Simulation summary

With r2SCAN, we obtain for an O atom (bonded to 2 Ga and 1 Zn; 2.87 Å from the defect) at interstitial H (charge -1; as a hydroxyl; nearest metals Zn at 2.4 Å, In at 2.7 Å, Ga at 3.0 Å, Zn at 3.4 Å and Zn at 4.0 Å) in underdense amorphous InGaZnO4 of density 4.75 g/cm³ (remark: such values missed their lab check; a learned potential made the glass; metals trap two of the electrons, and in HSE06 such forms are almost never as stable as charge +1; includes a lasting rearrangement of the glass) a ¹⁷O quadrupolar coupling constant C_Q of 5.21 MHz and an EFG tensor asymmetry of 0.64.
Calculations on an O atom (bonded to 3 Ga and 1 Zn at 1.86 to 2.09 Å) in amorphous In-Ga-Zn-O (In:Ga:Zn = 1:3:2) (defect-free quenched configuration #5) with r2SCAN (remark: such values missed their lab check; a learned potential made the glass) yield a ¹⁷O quadrupolar coupling constant C_Q of -2.07 MHz and an EFG tensor asymmetry of 0.88.
With LAK on r²SCAN geometries, we obtain for an O atom (bonded to 1 In, 1 Ga and 1 Zn at 1.81 to 2.13 Å) in amorphous In-Ga-Zn-O (In:Ga:Zn = 2:1:1) (defect-free quenched configuration #6) (remark: such values missed their lab check; a learned potential made the glass) a ¹⁷O quadrupolar coupling constant C_Q of 3.67 MHz.
With r²SCAN with semicore states, we obtain for an O atom (bonded to 1 In and 2 Ga at 1.84 to 2.07 Å) in amorphous indium-gallium oxide (1:2 In:Ga) (defect-free quenched configuration #1) (remark: such values missed their lab check; a learned potential made the glass) a ¹⁷O quadrupolar coupling constant C_Q of 5.57 MHz.
Calculations on an O atom (bonded to 3 In and 1 Zn; 2.90 Å from the defect) at interstitial H (charge -1; as a hydroxyl; nearest metals Zn at 2.3 Å, Ga at 2.4 Å, Zn at 2.7 Å, In at 2.8 Å and Ga at 2.8 Å) in amorphous In-Ga-Zn-O (In:Ga:Zn = 3:1:2) with HSE06 on r²SCAN geometries (remark: such values missed their lab check; a learned potential made the glass; it may ionize in a larger cell; metals trap two of the electrons, and in HSE06 such forms are almost never as stable as charge +1; includes a lasting rearrangement of the glass) yield a ¹⁷O quadrupolar coupling constant C_Q of 1.75 MHz.
Calculations on an O atom (bonded to 3 Zn; 2.93 Å from the defect) at an O vacancy (charge 0; the missing O was bonded to 4 Zn; nearest metals Zn at 1.6 Å, Zn at 1.7 Å, Zn at 1.8 Å, Zn at 1.9 Å and Zn at 2.7 Å) in amorphous In-Ga-Zn oxide (In:Ga:Zn = 1:3:6) with r2SCAN (remark: such values missed their lab check; a learned potential made the glass; the sign means little, as η is near 1) yield a ¹⁷O quadrupolar coupling constant C_Q of 4.21 MHz and an EFG tensor asymmetry of 0.98.
With r²SCAN with semicore states, we obtain for an O atom (bonded to 2 In, 1 Ga and 1 Zn at 1.84 to 2.60 Å) in amorphous In-Ga-Zn-O (In:Ga:Zn = 2:2:1) (defect-free quenched configuration #7) (remark: such values missed their lab check; a learned potential made the glass; the sign means little, as η is near 1) a ¹⁷O quadrupolar coupling constant C_Q of -4.26 MHz.